Simulation summary

| Crystal | Symmetry | Theory | Birefringence Δn at 589 nm for a photon energy below the direct gap | Real part of the refractive index at 589 nm (provided the direct gap exceeds the photon energy) |
|---|---|---|---|---|
| AsBaS3 | P2_1/c | r2SCAN with independent particles and HSE06's gap, at 589 nm | 0.052 | 2.38 |
| BNbO4 | I4_1/amd | r2SCAN with independent particles and HSE06's gap, at 589 nm | 0.068 | 2.30 |